crystal  expt.  method  calculated band gap [eV]
cuprite (Cu2O)  band gap = 2.1 eV (298 K)  HSE  1.96